| crystal | space group | case | functional | Q_Bader(Mg), q = +2 [e] | Q_Bader(Mg), q = 0 [e] |
|---|---|---|---|---|---|
| Aurivillius-phase strontium bismuth tantalum oxide | Cmc2₁, #36 | Mgᵢ | r²SCAN | 1.73 | 1.70 |